Simulation summary

## reaction CH3C(O)NC* + O* → CH2C(O)NC* + OH* on the Ru(10-15) surface
optB88-vdW//rev-vdW-DF2 results
remark: the same calculation in rev-vdW-DF2 missed its lab check; the barrier may be too low, as DFT didn't follow the whole path
activation barrier from the separately adsorbed reactants: 1.46 eV

## reaction Mo(N(CH3)2)* + H* → Mo* + HN(CH3)2* on Mo(111)
RPBE//rev-vdW-DF2 results
remark: a lower minimum lies just before the saddle
activation barrier from the separately adsorbed reactants: 1.59 eV

## Al(CH3)3Cl(a) + Rh(CO)2(a) → Al(CH3)2Cl(a) + Rh(CH3)(CO)2(a) on a Rh(111) surface
optB88-vdW//rev-vdW-DF2 results
remark: the same calculation in rev-vdW-DF2 missed its lab check; a pose with a barely broken bond is lower; the barrier may be too low, as DFT didn't follow the whole path; only an estimate, as no saddle converged
activation barrier from the separately adsorbed reactants: 0.17 eV

## reaction Ir(MeCp)(chd)* + O* → Ir(chd)* + cyclo[C(CH3)(O)CHCHCHCH]* on Ir(111), chd: 1,3-cyclohexadiene
optB88-vdW//rev-vdW-DF2 results
remark: the same calculation in rev-vdW-DF2 missed its lab check; the path may rise further; only an estimate, as no saddle converged
activation barrier from the separately adsorbed reactants: 0.64 eV